DFT results

| crystal | case | theory | remark | smallest pseudocubic lattice constant [Å] | intermediate edge length of the pseudocubic cell [Å] | longest edge of the pseudocubic cell [Å] |
|---|---|---|---|---|---|---|
| tetragonal (P42/nmc) ZrO2 with Y on 6.25% of the cation sites and compensating vacancies on 1.56% of the O sites | clamped to the polar phase's (111) plane at -2% biaxial strain, in its own lowest orientation, one quasi-random Zr30Y2O63 cell | r2SCAN+rVV10 | not checked against measurements | 5.077 | 5.087 | 5.192 |
| monoclinic (P21/c) Hf0.5Zr0.5O2 with Fe on 6.25% of the cation sites and compensating vacancies on 1.56% of the O sites | stress-free, one quasi-random Hf15Zr15Fe2O63 cell | DFT (r2SCAN) | not checked against measurements | 5.133 | 5.180 | 5.309 |